First-principles data

interstitial H in the subsurface of Co/Si-terminated CoSi2(110), 1.2 H nm⁻², minimum-energy site for 2.15 Å ≤ depth ≤ 4.3 Å | rev-vdW-DF2 | vertical position of H above the clean surface's outermost atoms -3.08 Å | shortest d(H–Co) 1.47 Å | net Bader charge of H -0.22 e